Simulation summary

compound & space group & case & functional & remark & heat of formation [eV/atom] & measured \\
\hline
LiYNiSn & F4̄3m & - & r²SCAN & - & -0.6 & - \\
Cu₂HgSnSSe₃ & Amm2 & - & DFT-LDA & doubtful: it includes the strain energy of another functional's geometry & -0.2 & - \\
Pb₃SnS₄ & C2/m & C2/m order with 46% unlike pairs & PET-MAD-S 1.6 (machine-learned potential) & - & -0.6 & - \\
La₃AgO₆ & P2/m & - & GGA-PBEsol & - & -2.7 & - \\
HfMo2Si3C6 & P3m1 & - & HSE & doubtful: it includes the strain energy of another functional's geometry & 0.1 & - \\
AuCd2InSe4 & Cm & - & vdW-DF-C09 & - & -0.3 & - \\
Zr₂MnIr₂CuAl₂ & P4̄m2 & - & HSE & - & -0.6 & - \\
Cd4La3CePd8 & R-3m & - & GGA-PBEsol & - & -0.6 & - \\
TiMo₅ & Cmmm & - & SevenNet-l3i5 (machine-learned potential) & - & -0.1 & - \\
Ni₅Ag₄ & I4/mmm & - & r²SCAN & - & 0.3 & - \\
La₂NiP & Pnma & - & optB88-vdW & doubtful: it includes the strain energy of another functional's geometry & -0.9 & - \\
HfSi & F-43m & - & MACE-MPA-0 (machine-learned potential) & - & 0.5 & HfSi (Pnma): formation enthalpy -34 kcal/mol (298 K, listed as formation energy) \\
ZrPt₂Se₆ & C2/m & - & DFT-LDA & doubtful: it includes the strain energy of another functional's geometry & -0.7 & - \\
Al4ZrTiO10 & Amm2 & - & r²SCAN & - & -3.4 & - \\
ZnSiAs₂ & Pna2₁ & - & TM & doubtful: it includes the strain energy of another functional's geometry & -0.1 & ZnSiAs2 (I-42d): formation enthalpy -92.9 kJ/mol \\
HfNbInC & P3̄m1 & - & MACE-MPA-0 (machine-learned potential) & - & -0.6 & - \\
CdPtSn & F-43m & - & rVV10 & - & -0.4 & - \\
Sr2LiAuO4 & P4/mmm & - & GGA-PBEsol & - & -2.0 & - \\
PbCdSe2 & P4/mmm & - & optB86b-vdW & doubtful: it includes the strain energy of another functional's geometry & -0.2 & - \\
AgCuZnSnSe₄ & P1 & - & GGA-PBEsol & - & -0.3 & - \\
LaLu₃As₄ & Cmmm & - & PET-OMat-S (machine-learned potential) & - & -1.5 & - \\
Fe₂Pd₇ & P3̄1m & - & MACE-MPA-0 (machine-learned potential) & - & -0.1 & - \\
Zr₄Cu₄Si₃Ge & Pm & - & HSE & - & -0.7 & - \\
Sc₄PtNi₂Al & R3̄m & - & r²SCAN+rVV10 & - & -0.7 & - \\
ZrTiNi₂Au₂Al₂ & P3m1 & - & GGA-PBEsol & - & -0.6 & - \\
MgRhCuZn & Pmmm & - & RPA@r²SCAN & - & -0.3 & - \\
Mg₆SnSiNF & F4̄3m & - & vdW-DF3-opt1 & - & -0.8 & - \\
KBiZr2O6 & R3 & - & GGA-PBEsol & - & -2.7 & - \\
WRu₆Ti₅ & Cmmm & - & HSE & - & -0.8 & - \\
LaMnPdSb₂ & P4/nmm & - & GGA-PBEsol & - & -0.6 & - \\
IrSn2 & Fm-3m & - & HSE & doubtful: it includes the strain energy of another functional's geometry & -0.4 & - \\
ZrMnTe4 & P-3m1 & - & r²SCAN+rVV10 & - & -0.7 & - \\